DFT results

ordered Na0.5Li0.5BaCa2N [Amm2] by GGA-PBEsol -> density of states within about 0.4 eV of the Fermi level 0.681 states/eV per atom, energy of mixing from NaLiBa6N2 and NaLiCa6N2 in the P-6m2 structure 11.85 meV/atom
ordered SrZr0.5Ti0.5O3 [Fm-3m] by HSE (remark: doubtful: it includes the strain energy of another functional's geometry) -> energy of mixing from SrTiO3 and SrZrO3 in the Pm-3m structure 0.098 meV/atom
B1 aluminum nitride by GGA-PBEsol -> static permittivity 19; vs measured: AlN (P63mc): static permittivity = 8.8 (at 10 GHz)
Sr4Ti3O10 [I4/mmm], nitrogen atom occupying an oxygen lattice site (site 1 of 4), 5% N by GGA-PBEsol -> lattice constant a 3.903 Å, lattice constant c 27.98 Å, mean distance from the doped site to its 2 nearest neighbours 1.949 Å, change in volume per atom 0.614 %
In4Ga3BAl2Sb10 [C2] by r²SCAN -> mean electron mass 0.03 m_e
LN-type zinc metatitanate(11-20) slab, 7.7 Å film by GGA-PBE -> mean distance to the nearest neighbour 1.857 Å, distance between the film's outermost nuclei 7.291 Å, shortest distance between two atoms 1.736 Å
IrTe2 [P-3m1] by SevenNet-0 (machine-learned potential) -> energy of formation -0.3 eV/atom
ordered Cd0.2Zn0.8Se [R3m], antimony atom occupying a selenium lattice site (site 3 of 5), 20% Sb by r²SCAN (remark: doubtful) -> net spin moment of the cell 0.306 μB, largest spin moment on one atom 0.124 μB
ordered InAs0.25P0.75 [P-43m], neutral vacant arsenic site, 32-atom cell, from the pure elements by DFT-LDA (remark: doubtful: it includes the strain energy of another functional's geometry) -> defect formation energy 3.1 eV
CaCdF4 [Pmmn] by PBEsol+D3 -> energy of formation -3.2 eV/atom
α-stannous oxide [P4/nmm], 2D form, 1 layer by optB88-vdW -> ionization energy 5.6 eV; vs measured: SnO (P4/nmm): ionisation energy = 4.65 eV (film, p-type, measured in air, photoelectron spectroscopy in air)
ordered Zn0.75Cd0.25Te [P-43m] by MACE-MPA-0 (machine-learned potential) -> highest zone-centre vibration of the computed cell 159.1 cm⁻¹, energy of mixing from ZnTe and CdTe in the F-43m structure 10.29 meV/atom
SrZn2Sb2 [P-3m1], neutral vacant antimony site, 30-atom cell by WC -> density of states within about 0.4 eV of the Fermi level 0.127 states/eV per atom
Sc2Bi2As3I3 [C2/m], 2D form, 1 layer by PBE+D3(BJ) -> cleavage energy 0.4 J/m2
CsHgSbSe2S [Cmc2_1] by DFT-LDA -> mean distance from S to its 3 nearest neighbours 2.667 Å
half-Heusler TiPtGe(110) slab, 10.6 Å film by SevenNet-l3i5 (machine-learned potential) -> surface energy 1.4 J/m2